| crystal | case | functional | remark | result |
|---|---|---|---|---|
| α-cristobalite SiO2(101) with 4.9 single silanols per nm² | reaction O-GaMe2* + iPrOH → O-GaMe(OiPr)* + CH4 (co-reactant's ligand exchange; following O-H* + GaMe3 → O-GaMe2* + CH4; the grafted Ga is bonded to one O and one OH of the surface), 1.63 nm² cell | r2SCAN+rVV10 | - | highest occupied orbital energy E_HOMO of the unreacted slab (vacuum level at zero) -6.75 eV; vacuum-referenced LUMO level of the slab prior to the reaction -1.49 eV; change in outward dipole moment per cell from the initial surface to the transition state 0.67 e Å |
| Si0.5Ge0.5(100)-(2×1), with one F on each dimer atom | etch step (*Si)SiF3 + *Ge-F → *Si-*Ge + SiF4(g), where the two that stay were already bonded before the step (SiF4 leaving, with a neighbour's F; once the site has reacted with 2 F2), at the Si that starts bonded to F at 1.56, F at 1.58, F at 1.60 and Si at 2.33 Å, whose 2.33 Å bond breaks, 1.22 nm² cell | r2SCAN+rVV10 | its k-points omit Γ, so the gap may be too wide; may include the relief of strain in an etched pit; one random arrangement of the alloy | slab HOMO energy vs. vacuum after reaction, with any gas-phase product removed -6.81 eV; lowest unoccupied energy level of the slab relative to vacuum after the reaction step and removal of any gaseous product -5.59 eV |
| Si(100)-2×1 with the dangling bond of every dimer atom saturated by one H | etch step (*Si)2(*SiH)SiH + H2O2(g) → (*Si)(*SiH)SiH(OH) + *Si(OH) (H2O2 breaking the Si-Si back bond; doped with As; As in place of a subsurface Si, two bonds from the site), periodic slab with a lateral area of 1.18 nm² | r2SCAN+rVV10 | for very heavy doping, and the dopant's effect is uncertain by about 0.1 eV; its k-points omit Γ, so the gap may be too wide; other bonds change too | slab HOMO energy vs. vacuum after reaction, with any gas-phase product removed -3.27 eV; lowest unoccupied energy level of the slab relative to vacuum after the reaction step and removal of any gaseous product -3.16 eV |
| hydroxylated α-Al2O3(0001), with 15.3 bridging OH per nm² | reaction O-H* + Si(NCO)4 → O-Si(NCO)3* + HNCO (first ligand exchange), 1.37 nm² cell | r2SCAN+rVV10 | - | highest occupied orbital energy E_HOMO of the unreacted slab (vacuum level at zero) -5.57 eV; vacuum-referenced LUMO level of the slab prior to the reaction -0.60 eV; slab HOMO energy vs. vacuum after reaction (any gas-phase product removed) -6.33 eV; slab LUMO energy relative to vacuum after the reaction step (any gaseous product removed) -1.40 eV |
| β-phase Si3N4(0001) at coverages of 6.0 NH2 nm⁻² and 6.0 NH nm⁻² | reaction N-SiH2(NMe2)* + NH3 → N-SiH2(NH2)* + HNMe2 (co-reactant's ligand exchange; following N-H* + SiH2(NMe2)2 → N-SiH2(NMe2)* + HNMe2; the grafted Si is bonded to one NH of the surface), periodic cell with a 1.50 nm² cross section | r2SCAN+rVV10 | - | slab HOMO energy vs. vacuum after reaction (any gas-phase product removed) -4.30 eV; slab LUMO energy relative to vacuum after the reaction step (any gaseous product removed) -0.53 eV; Δμ⊥ per cell after the step vs. the surface before it (positive outward, any gas product removed) 0.07 e Å |